DFT results

DFT (LDA) gives PbSbAsO6 in P-31c (ε_biax = +1.2% in the (0001) plane) a CBM effective mass of 0.37 m₀.
DFT-PBEsol predicts that B1 MgS has a CBM effective mass of 0.35 m₀.
PBE+D3(BJ) predicts that CuHFCl in R3m (+2% biaxial strain in the (0001) plane) has a CBM effective mass of 0.36 m₀.
DFT (LDA) gives cubic SrF2 (ε_biax = +1.6% in the (110) plane) a CBM effective mass of 0.50 m₀.
DFT-PBEsol predicts that YNbO4 in P2_1 has a CBM effective mass of 1.50 m₀.
LAK predicts that α-Al2O3 in R-3c (-1.2% biaxial strain in the (0001) plane) has a CBM effective mass of 0.39 m₀.
GLLB-SC gives ordered Mg0.25Cd0.5Zn0.25Te in Pm (at 6 GPa) a CBM effective mass of 0.14 m₀.
DFT-PBEsol predicts that CsRbNaScF6 in P42/mmc (remark: doubtful) has a CBM effective mass of 7.37 m₀.
DFT-PBE predicts that Na2ZnSi2O6 in Fdd2 (+2.25% uniaxial strain along [010], other dimensions held) (remark: doubtful: the differences between the cells may be largely numerical noise or rounding) has a CBM effective mass of 0.47 m₀.
optB86b-vdW predicts that ordered Sn0.25Ge0.75Te0.25Se0.75 in Pm (ε_biax = +1.6% in the (001) plane) (remark: doubtful) has a CBM effective mass of 0.26 m₀.
PBE+D3 predicts that ordered Se1.5S5.5As in P-1 (remark: doubtful) has a CBM effective mass of 0.52 m₀.
DFT-PBE predicts that Pb2SnTiO6 in Amm2 (remark: doubtful) has a CBM effective mass of 1.00 m₀.